DFT results

θ-tantalum(III) nitride (P-6m2, #187) by r2SCAN meta-GGA -> net spin moment 0.0 μB per atom
KMnF4 (potassium tetrafluoromanganate(III)) (P-1, #2) by r2SCAN+rVV10 (remark: the magnetic order is undecided) -> net spin moment 0.0 μB per atom
CoAs2 (cobalt diarsenide) (Fdd2, #43) by r2SCAN meta-GGA -> net spin moment 0.0 μB per atom
CoTa3 (Fm-3m, #225) by GGA-PBE -> net spin moment 0.1 μB per atom